compound & case & functional & remark & bond length O-O [Å] & height above the adsorbate-free surface's top heavy atom [Å] \\
\hline
(101) surface of α-cristobalite SiO$_2$ with a single-silanol density of 4.9 nm⁻² & O atom (in C2H6AlO3; bonded to 2 O) of the adsorbed product of the step O-AlMe2* + O3 → O-AlMe(CH2-OOOH)* (earlier: AlMe3 monomer binds at O-H and loses Me as CH4), coverage 0.61 per nm² & r2SCAN+rVV10 & the product may have lower forms & 1.43 & 2.1 \\